DFT results

shorted Hf0.5Zr0.5O2 FeCAP (Pca21 phase, (001) orientation) with RuAl(110) on both sides, 8 cation planes thick, ordered alloy, CsCl-type RuAl strained to fit the film, abrupt single-domain model, polarization counted from cubic fluorite, with 1/2 O removed and 1/2 F added for each outermost cation at its top interface, polarized toward the top interface, at the interface that the polarization points away from by r²SCAN+rVV10 (remark: not checked against measurements) -> number of contacts per unit area between film O and electrode Al atoms 7.6 per nm², minimum distance between O in the film and Al in the electrode 1.83 Å, average O(film)–Al(electrode) contact distance 1.86 Å, number of contacts per unit area between film O and electrode Ru atoms 11.4 per nm², minimum distance between O in the film and Ru in the electrode 2.14 Å, average O(film)–Ru(electrode) contact distance 2.22 Å